{"formula": "CoRh3O6 (cobalt rhodium oxide)", "sg": "R-3m", "xc": "r2SCAN+U", "atomic volume [Å3/atom]": 11}
{"formula": "SrMo8O12 (strontium molybdenum oxide)", "sg": "P4/mnc", "case": "(100) face", "xc": "r²SCAN", "E_vac − EF [eV]": 4.9}